[r2SCAN+rVV10] NaSrInCl6 (P-31c, No. 163): theoretical band gap = 4.1 eV
[DFT (r2SCAN)] Ca2PdIn3 (P63/mmc): theoretical band gap = 0.0 eV
[hybrid DFT (HSE06)] SrNb3O7N (Cm, No. 8): theoretical band gap = 2.7 eV
[hybrid DFT (HSE06)] Ba6AgBi2I3 (C2/m): theoretical band gap = 0.0 eV
[hybrid DFT (HSE06)] K2U2ZrSe6 (C2/m, No. 12): theoretical band gap = 0.3 eV
[hybrid DFT (HSE06)] La2TaVN5 (P21): theoretical band gap = 0.1 eV
[DFT (r2SCAN)] Rb2ThTeO6 (Fm-3m, No. 225): theoretical band gap = 3.7 eV
[hybrid DFT (HSE06)] Bi2Sn3S8 (C2/m): theoretical band gap = 0.5 eV
[hybrid DFT (HSE06)] Fr2LiTmAt6 (Fm-3m, No. 225) (remark: 4f levels left out): theoretical band gap = 3.4 eV
[DFT (r2SCAN)] FrZnH3 (P21/c, No. 14): theoretical band gap = 4.0 eV
[hybrid DFT (HSE06)] Sr2Fe(CO3)F5 (P21/c, No. 14): theoretical band gap = 4.0 eV
[hybrid DFT (HSE06)] Cs2Pa3ReO12 (R-3m): theoretical band gap = 3.3 eV
[DFT (r2SCAN)] Zr2Fe7 (C2/m, No. 12): theoretical band gap = 0.0 eV
[r2SCAN+U] Rb2CrU3O12 (R-3m): theoretical band gap = 0.7 eV
[hybrid DFT (HSE06)] NaPHSe3 (C2/m, No. 12): theoretical band gap = 2.1 eV
[hybrid DFT (HSE06)] lithium aluminum amide (LiAl(NH2)4) (P21/c, No. 14): theoretical band gap = 5.0 eV